Computed values

MgCd3Se4 in P3m1, Sb substituting for Se (site 1 of 4), 1 in 16 | GGA-PBEsol (remark: doubtful: the moment doesn't fit the electron count, so bands are partly filled on this k-mesh) | total magnetization of the cell: 0.556 Bohr magnetons | maximum spin magnetic moment on a single atom: 0.155 Bohr magnetons
scandium chromium carbide (Sc₂CrC₂) in #12, (001)-oriented surface, 5.5 Å film | PBEsol+DMFT | long-time d-shell moment in the paramagnet (maximum over sites): 0.440 Bohr magnetons | max. instantaneous d moment: 1.937 Bohr magnetons | quasiparticle mass renormalization: 1.206